With DFT (LDA), we obtain for a Cd atom occupying an Al lattice site (next to 6 Al and 6 V) in Al2V3TiC2 [P3m1, No. 156] (site fraction 1/8) (remark: doubtful: it includes the strain energy of another functional's geometry) a substitutional energy of 0.93 eV.

With DFT-PBEsol, we obtain for a Co atom occupying a Ni lattice site (next to 4 Pt and 6 Si) in ordered PtNiGe0.75Si1.25 [Pm, No. 6] (site fraction 1/8) a substitutional energy of -0.22 eV.

With PET-OMat-S+D3(BJ) (machine-learned potential), we obtain for In substituting for Mg in MgZnSnGeO6 [R3] (1 in 4) a substitutional energy of 3.42 eV.

With DFT-PBEsol, we obtain for a Sn atom occupying a Ge lattice site in ordered Si0.875Ge0.125 [P-43m, No. 215] (site fraction 1/4) a substitutional energy of 0.51 eV.